Simulation summary

ordered Sc₀.₂₅In₀.₅Al₀.₂₅N [C2/m] / mBJ / hole mass (harmonic mean over directions): 0.587 m_e